Calculated properties

Within HSE06 on r2SCAN+rVV10 geometries, Hf0.5Zr0.5O2:Gd (6.25 cat%) in the monoclinic P21/c phase with compensating V_O on 1.56% of sites (on a (001) polar-phase template at 0% epitaxial strain, in its own energetically favored orientation, one Hf15Zr15Gd2O63 quasirandom configuration) (remark: not checked against measurements; 4f levels left out) is found to have a calculated band gap (counting any defect levels) of 5.36 eV. rock salt Ga0.75Sc0.25N with B on 2.08% of the cation sites (stress-free, one quasi-random Ga35Sc12BN48 cell) was studied in r²SCAN (remark: the same calculation in HSE06 missed its lab check), where its calculated band gap (counting any defect levels) equals 2.07 eV. Within LDA, Ca-doped polar orthorhombic Hf0.5Zr0.5O2 (Pca2₁) with Ca on 3.12% of cation sites and charge-compensating vacancies on 1.56% of O sites ((111) film, biaxial strain ε = +1%, one quasi-random cation arrangement in a Zr16Hf15CaO63 cell) (remark: not checked against measurements) is found to have a calculated band gap (counting any defect levels) of 3.52 eV. Within HSE06 on r2SCAN+rVV10 geometries, Ba-doped polar orthorhombic Hf0.5Zr0.5O2 (Pca2₁) with Ba on 3.12% of cation sites and charge-compensating vacancies on 1.56% of O sites ((111) film, biaxial strain ε = -2%, one quasi-random cation arrangement in a Zr16Hf15BaO63 cell) (remark: not checked against measurements) is found to have a calculated band gap (counting any defect levels) of 5.41 eV. Sc-doped polar orthorhombic Hf0.5Zr0.5O2 (Pca2₁) with Sc on 6.25% of cation sites and charge-compensating vacancies on 1.56% of O sites (on a (001) polar-phase template at -2% epitaxial strain, in its own energetically favored orientation, one Hf15Zr15Sc2O63 quasirandom configuration) was studied in HSE06 on r2SCAN+rVV10 geometries (remark: not checked against measurements), where its calculated band gap (counting any defect levels) equals 5.06 eV. HfO2:Al (6.25 cat%) in the monoclinic P21/c phase with compensating V_O on 1.56% of sites (on a (111) polar-phase template at +2% epitaxial strain, in its own energetically favored orientation, one Hf30Al2O63 quasirandom configuration) was studied in r²SCAN (remark: not checked against measurements), where its calculated band gap (counting any defect levels) equals 4.49 eV. Within LDA, rutile-type TiO2 with 2 substitutional Ga on the Ti sublattice and 1 vacancy on the O sublattice per 8-formula-unit cell (lowest-energy configuration found, (001) film under -2% biaxial strain, space group Cm) (remark: not checked against measurements) is found to have a calculated band gap of 2.02 eV. Within HSE06 on r2SCAN+rVV10 geometries, wurtzite ZnO with Na on 16.7% of the cation sites and Al on 16.7% of the cation sites (stress-free, one quasi-random Zn32Na8Al8O48 cell, uniform polarization reversal through the layered hexagonal structure) is found to have a calculated band gap (at the transition state) of 2.65 eV. antipolar orthorhombic (Pbca) Hf0.5Zr0.5O2 with Sn on 6.25% of cation sites and uncompensated O vacancies on 1.56% of O sites (σ = 0, single SQS configuration, Hf15Zr15Sn2O63) was studied in r2SCAN+rVV10 (remark: not checked against measurements), where its calculated band gap (counting any defect levels) equals 2.84 eV. TiO2 in the rutile structure with Zr occupying 1 of the Ti sites in 8 formula units (epitaxial (101) film fully strained on IrO2, P-1 phase) was studied in DD-PBE0 on r2SCAN+rVV10 geometries (remark: not checked against measurements; for one orientation of the dopants), where its calculated band gap equals 3.20 eV. t-phase HfO2 (space group P42/nmc) (on a (011) polar-phase template at -1% epitaxial strain, each phase in its own minimum-energy orientation) was studied in LDA (remark: not checked against measurements; the tetragonal cell is distorted, and is tetragonal only on average), where its calculated band gap equals 4.02 eV. layered hexagonal phase of ZnO with a magnesium cation fraction of 33.3%, constrained to stay flat (epitaxially strained to the (0001) plane of the wurtzite phase at -1% biaxial strain, single Zn32Mg16O48 SQS) was studied in HSE06 on r2SCAN+rVV10 geometries (remark: this method missed its lab check), where its calculated band gap (counting any defect levels) equals 3.77 eV.